First-principles data

Formula & Space group & System & Theory & Remark & Formation energy [eV] \\
\hline
HfRe$_2$ & P6$_3$/mmc, #194 & neutral Re on the Hf site, 36-atom cell, Re-rich & GGA-PBEsol & - & 1.36 \\
ScNbB2 & Pmc21 & neutral Sc-on-Nb antisite, 32-atom cell, from the pure elements & DFT-LDA & doubtful: it includes the strain energy of another functional's geometry & 0.27 \\
TiNbB2 & Amm2 & neutral Nb vacancy, 28-atom cell, from the pure elements & GGA-PBEsol & - & 5.33 \\
FeScO3 & R32 & neutral Sc vacancy, 40-atom cell, from the pure elements & r²SCAN & doubtful: it includes the strain energy of another functional's geometry & 10.27 \\
Au$_6$Cu & R$\bar{3}$m, #166 & neutral Cu-site vacancy, 28-atom cell, Cu-rich & GGA-PBE & - & 0.62 \\
β-TiCl$_3$ & P6$_3$/mcm, #193 & neutral native Ti interstitial, 24-atom cell, Ti-rich & r2SCAN+rVV10 & doubtful: it includes the strain energy of another functional's geometry & -0.46 \\
SnPbSi$_4$Ge$_6$ & Pm, #6 & neutral native Pb interstitial, 24-atom cell, from the pure elements & r²SCAN & doubtful: it includes the strain energy of another functional's geometry & 3.69 \\
WMoO6 & Amm2 & neutral F interstitial, 32-atom cell, from the pure elements & rev-vdW-DF2 & - & 1.62 \\
orthorhombic PtSi & - & neutral interstitial B atom, 32-atom cell, Si-rich & PET-MAD-S 1.6 (machine-learned potential) & - & 3.77 \\
Na$_2$Zn$_3$Te$_4$ & P$\bar{4}$3m, #215 & neutral Na-site vacancy (site 1 of 2), 36-atom cell, from the pure elements & DFT-LDA & - & 1.13 \\
Sc$_2$AlN$_3$ & Immm, #71 & neutral N-site vacancy (site 1 of 2), 30-atom cell, from the pure elements & PET-OMat-S (machine-learned potential) & - & 3.51 \\
ordered Zr$_{0.75}$Ti$_{1.25}$N & Amm2, #38 & neutral N-site vacancy (next to 4 Ti and 2 Zr), 24-atom cell, from the pure elements & GGA-PBE & doubtful: it includes the strain energy of another functional's geometry & 4.41 \\
TiTaMo4 & Amm2 & neutral Mo-on-Ta antisite, 36-atom cell, from the pure elements & PET-MAD-S 1.6 (machine-learned potential) & - & 0.14 \\
MgZnSiO4 & Imma & neutral Zn vacancy, 28-atom cell, from the pure elements & GGA-PBEsol & - & 4.82 \\
HfZrS$_3$Se & P3m1, #156 & neutral S-site vacancy (site 3 of 6), 36-atom cell, from the pure elements & DFT-LDA & doubtful: it includes the strain energy of another functional's geometry & 3.90 \\
ordered Ga$_{0.2}$Al$_{0.8}$As & Imm2, #44 & neutral native Al interstitial, 30-atom cell, from the pure elements & PW91 & doubtful: it includes the strain energy of another functional's geometry & 3.44 \\
Ba$_2$SrWO$_6$ & R$\bar{3}$, #148 & neutral W on the Ba site, 30-atom cell, from the pure elements & r²SCAN & - & 6.93 \\
Mo$_3$Se$_2$S$_4$ & - & neutral S on the Se site in a sheet, 36-atom cell, from the pure elements & PET-MAD-S 1.6+D3(BJ) (machine-learned potential) & - & -0.44 \\
In$_2$GaAl$_2$N$_5$ & R3m, #160 & neutral In on the Al site (site 1 of 2), 30-atom cell, from the pure elements & GGA-PBEsol & - & 2.69 \\
K$_2$TaNbO$_6$ & P4/mmm, #123 & neutral Ta-site vacancy, 40-atom cell, from the pure elements & SevenNet-l3i5+D3(BJ) (machine-learned potential) & - & 17.74 \\
In3GaN4 & P63mc & neutral In-on-Ga antisite, 32-atom cell, from the pure elements & GGA-PBE & doubtful: it includes the strain energy of another functional's geometry & 1.98 \\
BaCd2P2 & P-3m1 & neutral P vacancy, 30-atom cell, from the pure elements & GGA-PBE & doubtful & 2.12 \\
InGa2As3 & Cm & neutral Ga-on-In antisite, under +0.8% of biaxial strain in the (10-10) plane ({211} on the underlying cubic axes), 24-atom cell, from the pure elements & revPBE+D3(BJ) & doubtful: it includes the strain energy of another functional's geometry & -0.39 \\
tetragonal ZrO$_2$ & - & neutral Zr-site vacancy, 24-atom cell, O-rich & DFT-LDA & doubtful: it includes the strain energy of another functional's geometry & 6.14 \\